First-principles data

Task: estimate the r²SCAN+rVV10 result for the reaction Mo(PhEt)2 → C16H19Mo* + H* (by C-H scission, on the surface's metal atoms; Mo(PhEt)2 = bis(ethylbenzene)molybdenum) at a full inhibitor layer of bis(dimethylamino)dimethylsilane (bound by SiMe2(NMe2)2 → SiC4H12N* + C2H6N*; 1.1 per nm²), less one molecule per cell, on bare TiN(100) slab (1.78 nm² surface unit cell) (remark: not checked against measurements; from a constrained structure, not a true saddle).
Answer: barrier height measured from the adsorbed state 0.98 eV

Task: estimate the r2SCAN result for an In atom (with a share of the trapped electrons; neighbours O at 2.08, 2.11, 2.21 and 2.27 Å; nearest metal In at 3.03 Å; 2.26 Å from the defect) at an O vacancy holding one H (charge -1; as H on metal; the missing O was bonded to 2 In and 1 Ga; nearest metals In at 1.9 Å, Ga at 2.1 Å, In at 2.3 Å, Zn at 2.7 Å and Zn at 3.2 Å) in amorphous multicomponent oxide with In, Ga and Zn cations in a mole ratio of 2:1:1 (remark: not checked against measurements; a learned potential made the glass; it may ionize in a larger cell; metals trap two of the electrons, and in HSE06 such forms are almost never as stable as charge +1; without the cell's charged background, about 0.2 eV higher per unit of positive charge; with the core hole its sign may differ).
Answer: initial-state contribution to the In 1s binding energy shift from the average over In atoms in the defect-free film 0.02 eV and initial-state contribution to the In 1s binding energy shift, referenced to the same atom with no defect present -0.10 eV

Q: What does PBEsol give for interstitial C at the Σ11 (113)[1-10] symmetric tilt grain boundary in fluorite CoSi2 (1.07 solute atoms per nm²) (remark: not checked against measurements)?
A: The ΔE$_{seg}$, most stable site, referenced to the like site in bulk CoSi$_2$ (negative for binding) is -1.17 eV.

Q: What does optB88-vdW//rev-vdW-DF2 give for SiI3 adsorbed on Si/Ti-terminated Ti5Si3(0001) (remark: the same calculation in rev-vdW-DF2 missed its lab check; the program warned about an electronic state; some starts fell apart, so it may be short-lived)?
A: The ΔE$_f$ (vs. HI(g), SiH$_4$(g), H$_2$(g)) is -5.51 eV.

Q: What does RPBE ΔSCF on r²SCAN+rVV10 geometries give for a surface Al atom (bonded to 6 Ni and 3 Al, and to O of the adsorbate; 0.2 Å above the adsorbate-free surface's top heavy atom) beside intact adsorbed MoOCl4 on clean (110) surface of NiAl (at a coverage of 1.08/nm²) (remark: its lab check passed, but had no case like this; may be in another magnetic state; its calibration, in a metal, may not carry over; at best metastable, as a reacted form is lower)?
A: The aluminum 2p3/2 electron binding energy below the Fermi level after calibration against a single experimental peak is 72.80 eV.

Task: estimate the r2SCAN result for Mo_Ru at the (0001) I1 stacking fault in hexagonal Ru in P6$_3$/mmc.
Answer: Bader charge of Mo at the site nearest the fault plane 0.82 e, d$_{min}$(Mo–X) at the site nearest the fault plane, X = any neighboring atom 2.681 angstrom, QTAIM charge of Mo at a site remote from the fault 0.85 e, distance between Mo and its closest neighboring atom, far from the fault 2.645 angstrom and defect relaxation volume away from the fault, in the bulk-like region 2.0 Å³

Task: estimate the HSE06 result for wurtzite-structure AlN containing 16.7 at.% boron and 16.7 at.% yttrium relative to total cations (relaxed lattice parameters and positions (zero stress), one Al$_{32}$B$_8$Y$_8$N$_{48}$ SQS, no configurational averaging) (remark: the same calculation in r2SCAN+rVV10 missed its lab check).
Answer: ε$_∞$ perpendicular to c 4.71 and ε$_∞$ parallel to c 4.79

Task: estimate the rev-vdW-DF2 result for the reaction CH3N(CH2)CH2CH(CH3)O* + O* → CH3N(CH)CH2CH(CH3)O* + OH* on Ni(111).
Answer: C-H separation at the saddle point for the dissociating bond 1.51 angstrom, transition-state H–O distance for the bond being formed 1.27 angstrom, absolute value of the transition-state imaginary frequency, frozen slab 1624 cm-1, Bader charge on the adsorbate in the transition state (net) -1.46 e and zero-point energy correction to the forward activation energy -0.19 eV

Q: What does r²SCAN+rVV10 give for trichloro(cyclopentadienyl)hafnium adsorbed on amorphous Si$_3$N$_4$ with surface densities of 4.3 NH$_2$ and 4.3 NH per nm² (1.16 nm² surface unit cell) (remark: not checked against measurements; one patch of a glass that a learned potential made; the slab has a lower form)?
A: The molecular adsorption energy, E(surface + molecule) − E(surface) − E(molecule) is -1.48 eV.

Task: estimate the B2GP-PLYP-D3(BJ)//ωB97X-D3(BJ) result for dissociative electron attachment to gas-phase ReO$_2$(OH) forming OH⁻ and ReO$_2$ (remark: not checked against measurements).
Answer: thermodynamic energy threshold E$_{thr}$ at 0 K 3.61 eV

Q: What does DLPNO-CCSD(T)/CBS//B3LYP-D4 plus ωB97M-V/SMD solvation give for the aqueous-phase reaction of H2O with Si(OH)$_3$-SiH$_2$OH (Si cluster model) that breaks the Si-Si bond (associative pathway in pure water, 3 extra explicit H2O) (remark: this method missed its lab check; in ωB97M-V/SMD it lies below a neighboring minimum, so is no barrier from that side)?
A: The free energy of TS1 with respect to the isolated reactants at 25 °C (Si–O formation with 2 H transfers) is 97.0 kJ/mol and the relative free energy of the second transition structure (H transfer) at 25 °C, with the sum of the isolated reactants set to zero is 94.4 kJ/mol.

Task: estimate the r2SCAN result for an O atom (bonded to 3 Ga; 2.76 Å from the defect) at interstitial H (charge -1; as a hydroxyl; nearest metals Ga at 2.4 Å, Ga at 2.6 Å, Ga at 2.7 Å, Ga at 2.8 Å and Ga at 2.9 Å) in am-Ga$_2$O$_3$ (remark: not checked against measurements; a learned potential made the glass; metals trap two of the electrons, and in HSE06 such forms are almost never as stable as charge +1; includes a lasting rearrangement of the glass; without the cell's charged background, about 0.2 eV higher per unit of positive charge; with the core hole its sign may differ).
Answer: initial-state contribution to the O 1s binding energy shift from the average over O atoms in the defect-free film -0.38 eV and initial-state contribution to the O 1s binding energy shift, referenced to the same atom with no defect present -0.25 eV